DFT results

* amorphous In-Ga mixed oxide with a molar In-to-Ga ratio of 1:5, Ga atom (neighbours O at 1.93, 1.97, 1.98 and 2.00 Å; H at 1.62 Å; nearest metal Ga at 2.99 Å; 1.62 Å from the defect) at an O vacancy with one H 3.2 Å away (charge -1; as H on metal; the missing O was bonded to 3 Ga; the metals nearest to the vacant site are Ga at 1.6 Å, In at 1.8 Å, Ga at 2.1 Å, Ga at 3.1 Å and Ga at 3.4 Å): LAK on r2SCAN geometries (remark: such values missed their lab check; a learned potential made the glass; metals trap two of the electrons, and in HSE06 such forms are almost never as stable as charge +1) ⁷¹Ga NMR quadrupolar coupling parameter C_Q -8.6 MHz, η_Q 0.36
* bare Cu2O(111) surface, surface O atom (bonded to 2 Cu, and to Si of the adsorbate; 0.3 Å above the adsorbate-free surface's top heavy atom) beside reacted SiH3(NiPr2) (split into C6H16NSi (on Cu and O) and H (on Cu)), adsorption density 0.81 nm⁻²: r2SCAN ΔSCF on r2SCAN+rVV10 geometries (remark: its lab check passed, but had no case like this; another termination may be more stable; the surface is metastable, as it has a lower form; includes a rearrangement of the slab; other products may be lower) O 1s core ionization energy (relative to the vacuum level of the surface with no adsorbate, calibrated using one experimental peak) 536.28 eV, O 1s relative binding energy (substrate line set to zero) 0.54 eV, initial-state term of ΔE_B(O 1s) relative to the substrate line -0.34 eV, core-hole screening contribution to the O 1s BE shift relative to the substrate signal 0.88 eV
* amorphous In-Ga-Zn oxide (In:Ga:Zn = 1:4:1), O atom (bonded to 3 Ga; 3.54 Å from the defect) at an O vacancy (charge 0; the missing O was bonded to 3 Ga; nearest metals Ga at 1.2 Å, Ga at 1.7 Å, Ga at 3.0 Å, Zn at 3.1 Å and Ga at 3.5 Å): HSE06 on r2SCAN geometries (remark: such values missed their lab check; a learned potential made the glass) electric quadrupole coupling constant C_Q of the O-17 nucleus 5.54 MHz
* boron on the silicon site near the SiO2/Si3N4 interface, a-SiO2 side, 0.8 Å from interface 2, local coordination 1 N + 3 O: DFT (r2SCAN) (remark: one site in one model; shallow levels aren't counted) equilibrium charge state over the entire bandgap of amorphous Si3N4 -1 e
* bixbyite In2O3 (Ia-3), Mo_In-F_i associate, charge +1, spin 1/2, on the In site with 6 O at a mean 2.19 Å, about C1 symmetry, nucleus: In with 6 O at 2.12 to 2.25 Å, 3.37 Å from the atom with the most spin: hybrid DFT (HSE06) C_Q(¹¹⁵In) 130 MHz, quadrupolar asymmetry parameter η_Q 0.58, site spin magnetisation (Voronoi-cell integration) 0.005 electrons, N_s↑ − N_s↓ in the atom's PAW sphere 0.004 electrons, N_p↑ − N_p↓ in the atom's PAW sphere 0.002 electrons
* Mn-for-Si substitution at the Σ5 (310)[001] STGB of fluorite NiSi2, Γ = 1/0.92 atoms/nm²: DFT (r2SCAN) (remark: not checked against measurements) ΔE_seg for the lowest-energy segregation site, bulk NiSi2 substitutional reference (negative = attractive) 0.03 eV
* a single Zn adatom on W(100): r2SCAN+rVV10 (remark: this method missed its lab check on barriers; the slab's magnetism may be an artefact) activation energy for adatom hopping along the easiest direction 0.793 eV, hopping diffusion barrier along the second easiest direction 0.902 eV
* InGaAs2, recoiling Ga atom, CuAu-ordered zinc blende structure, bonded to 4 As, 144-atom cell at 0 K, kicked along [-0.61 -1 0.69], 12° from pointing at a bonded neighbour, on a line that passes 0.5 Å from the As atom 2.4 Å ahead, one trajectory after a recoil of 15.7 eV: r2SCAN molecular dynamics PKA kinetic energy at t = 650.39 fs 0.03 eV, PKA kinetic energy at t = 980.39 fs 0.02 eV